DFT results

1. the (30-35) twin boundary in WC-type TaN: LAK + Landauer transport (remark: the same calculation in r2SCAN missed its lab check on pure metals' clean boundaries; a lower structure may exist; sensitive to the cell, as the crystal has few channels) RA product 138 fΩ m², average probability of electron reflection 75.3 %, area-normalized Landauer conductance 0.005469 ×10¹⁵ S/m²
2. Co(EtCp) adsorbed on Co(0001): r2SCAN+rVV10//rev-vdW-DF2 (remark: the same calculation in rev-vdW-DF2 missed its lab check) formation energy relative to Co(s), CH₄(g) and H₂(g) 6.90 eV
3. a-InGaZnO₄ model prepared by cooling at 270 K/ps, O atom (bonded to 2 In, 1 Ga and 1 Zn; 2.61 Å from the defect) at an O vacancy holding two H (charge 0; as two H on metals; the missing O was bonded to 2 Ga and 1 Zn; nearest metals Zn at 1.8 Å, Ga at 2.0 Å, Ga at 2.2 Å, In at 3.6 Å and Zn at 3.7 Å): LAK on r2SCAN geometries (remark: such values missed their lab check; a learned potential made the glass; includes a lasting rearrangement of the glass) ¹⁷O QCC (C_Q) 2.42 MHz
4. one Sr atom on free-standing monolayer h-BN with a single B vacancy whose 3 rim atoms are replaced by O: HSE06+rVV10 on r2SCAN+rVV10 geometries (remark: not checked against measurements) permeation barrier across the sheet, referenced to the landing site 4.15 eV
5. an isolated pair of neutral Ne and As atoms, lowest electronic state found, spin-unrestricted: scalar-relativistic r2SCAN ⟨S²⟩(R = 1 Å) 0.76, ⟨S²⟩(R = 1.1 Å) 0.76, ⟨S²⟩(R = 1.2 Å) 0.76, ⟨S²⟩(R = 1.3 Å) 0.76, ⟨S²⟩(R = 1.4 Å) 0.76, ⟨S²⟩(R = 1.5 Å) 0.76
6. bare, unpassivated (100) TiN, Si atom (in H9NSi3; bonded to 2 H and N, and to N of the surface) of reacted trisilylamine (rearranged), coverage = 0.86/nm2: r2SCAN+rVV10 (remark: other products may be lower) d_min(Si–H) 1.48 angstrom, maximum bond distance r_max(Si–H) 1.54 angstrom, bond length d(Si-N) 1.73 angstrom, adsorbate–surface Si–N bond length 1.73 angstrom, Δz above the uppermost heavy atom of the adsorbate-free surface 1.8 angstrom
7. isolated slab with 6 metal-atom layers built from bulk antipolar Pbca HfO₂ in the (001) orientation, -3% biaxially strained bare slab, indexed to a 10.0 × 5.2 × 5.0 Å cell: r2SCAN+rVV10 (remark: not checked against measurements) mean cation–anion bond length in cation layer 1 (numbered from the surface, average of the two faces) 2.048 angstrom, mean cation–anion bond length in cation layer 2 (numbered from the surface, average of the two faces) 2.107 angstrom, mean cation–anion bond length in cation layer 3 (numbered from the surface, average of the two faces) 2.107 angstrom
8. Si(100)-(2×1) surface with every surface dimer terminated by one F per atom, etch step (*Si)2(*SiF)Si• + SF6(g) → (*Si)2(*SiF)SiF + SF5(g) (the dangling bond taking F from SF6), cell area 1.18 nm²: transition-state theory on HSE06-D3(BJ)//r2SCAN+rVV10 with a ωB97M-V cluster correction (remark: r2SCAN+rVV10 missed its lab check on barriers; semilocal DFT tends to lower or remove radicals' barriers) log10 of the rate per empty site in s⁻¹ for gas-phase reactant at 1 Torr crossing the barrier at 25 °C -7.0, log10 of the rate per empty site in s⁻¹ for gas-phase reactant at 1 Torr crossing the barrier at 250 °C -2.4, log10 of the rate per empty site in s⁻¹ for gas-phase reactant at 1 Torr crossing the barrier at 600 °C 0.2, common logarithm of the elementary-step rate constant in s⁻¹ at 25 °C, referenced to the adsorbed state 0.3, common logarithm of the elementary-step rate constant in s⁻¹ at 250 °C, referenced to the adsorbed state 6.0
9. first transition state in the aqueous cleavage of the Si-O bond of SiF2-O in the ring SiF2O(SiH2O)3 (a cluster model of SiO2) by water, 3 further explicit waters, in pure water, associative path; at this point: Si-O forms: ωB97M-V/SMD//B3LYP-D4 Wiberg index of the scissile Si–O bond to the leaving group 0.73, central Si atomic charge (IAO) 2.02 e, leaving-oxygen IAO charge -1.01 e, Si-O Wiberg bond order (forming bond) 0.22
10. EtOH adsorbed on bare W(110), coverage 0.88 per nm², intact: r2SCAN+rVV10 (remark: this method missed its lab check) adsorption energy (negative if bound) -1.14 eV
11. wurtzite GaN with B on 4.17% of the cation sites, (0001) film at +3% biaxial strain, one quasi-random Ga46B2N48 cell, uniform polarization reversal through the layered hexagonal structure: r2SCAN (remark: not checked against measurements) ferroelectric switching energy barrier 418.6 meV per formula unit, end-point energy difference of the switching path (final minus initial) at fixed dopant arrangement 0.0 meV per formula unit
12. H in-diffusion at Si-terminated IrSi(011), axes b < a < c, 1.3 H atoms/nm², from its most stable site on the surface to that up to 2.15 Å deep: rev-vdW-DF2 (remark: not checked against measurements) overall activation barrier Ea (not ZPE-corrected) 1.34 eV, ZPE correction to the activation energy -0.01 eV, preexponential factor A at 300 °C 6.1e+12 s⁻¹
13. H-transfer step from adsorbed CH₃C(CH₂)CC(CH₂)CH₃ to the Ru(10-11) surface, CH₃C(CH₂)CC(CH₂)CH₃* → CH₃C(CH)CC(CH₂)CH₃* + H*: rev-vdW-DF2 (remark: not checked against measurements) energy change of the surface reaction, each species adsorbed on its own -0.51 eV
14. zinc-blende BP in F-43m, As on P's site, with the pure elements as reservoirs: HSE06 (remark: not checked against measurements) formation energy for EF in the middle of the band gap 0.84 eV, defect charge state q (EF at midgap) 0.00 e, defect formation energy at the valence band maximum (q = 0) 0.84 eV
15. gas-phase reaction ZrI(NMe2)3 → Zr(NMe2)3 + I: PBE0-D3(BJ) reactant Zr-I distance to the leaving group 2.801 angstrom, total bond order to the leaving ligand (Wiberg-Mayer analysis) 0.80, relaxed force constant of the bond that breaks 123 N/m, net charge on the dissociating ligand in the undissociated reactant from Bader analysis -0.68 e, De (frozen fragment geometries) 437 kJ/mol
16. interstitial H in a non-crystalline In-Ga-Zn mixed oxide (In:Ga:Zn = 2:1:1 by moles of metal), O–(2 In, 1 Ga) sites, mean value: r2SCAN (remark: a learned potential made the glass; not checked against measurements) relative site energy versus the average O site (q = +1) -0.05 eV
17. HfSiO₄ in I4₁/amd, Mo_Si, using elemental reference phases for the atomic chemical potentials: HSE06 (remark: a hybrid suits this metal reservoir poorly; not checked against measurements) defect formation energy at the valence band maximum (q = -3) 23.76 eV, defect formation energy at the valence band maximum (q = -4) 30.25 eV
18. gas-phase dissociative ionization e⁻ + TaCl(OMe) → Ta(OMe) + Cl⁺ + 2 e⁻: ωB97M-V//ωB97X-D3(BJ) (remark: not checked against measurements; a ground state's spin is unsure; spin-contaminated) Eth (thermochemical, 0 K) 18.41 eV
19. amorphous In-Ga-Zn oxide (In:Ga:Zn = 2:1:3), In atom (bonded to 5 O at 2.03 to 2.19 Å), defect-free, quenched sample 2: HSE06 on r2SCAN geometries (remark: such values missed their lab check, which had only other elements; a learned potential made the glass) indium-115 quadrupolar coupling C_Q -346 MHz
20. interstitial Ir in amorphous HfO₂, charge state +3, averaged over the lowest-energy site in each cell: r2SCAN (remark: this method missed its lab check; a learned potential made the glass) nearest-neighbor distance of Ir 2.02 angstrom
21. gas-phase reaction AlMe2Cl + H2O → AlMeCl(OH) + CH4: CCSD(T)//PBE0-D3(BJ) (remark: not checked against measurements) enthalpy of reaction at 298 K -140.8 kJ/mol
22. a (001) superlattice of perovskite SrTiO3 and LaAlO3, 1 and 1 cation planes in turn, stress-free, space group P4bm: r2SCAN+rVV10 (remark: not checked against measurements) La effective coordination number 10.8, largest deviation of La from its ideal lattice site 0.14 angstrom, average bond length dav of Ti 1.944 angstrom, smallest nearest-neighbor distance around Ti 1.893 angstrom, Ti effective coordination number 6, largest deviation of Ti from its ideal lattice site 0.05 angstrom
23. In-Ga-O in the amorphous phase (In:Ga at. ratio 3:1), O atom (bonded to 4 In at 2.12 to 2.44 Å), melt-quench model no. 4, without defects: LAK on r2SCAN geometries (remark: such values missed their lab check; a learned potential made the glass) ¹⁷O QCC (C_Q) -1.98 MHz
24. 3C-SiC (F-43m) with N on 6.25% of the C sites (3.0×10²¹ cm⁻³), periodic array of neutral dopants, at the undoped r2SCAN lattice, no spin-orbit coupling: TASK on r2SCAN geometries (remark: the same calculation in HSE06 missed its lab check) calculated change in the gap between the host-like VBM and CBM on doping -0.009 eV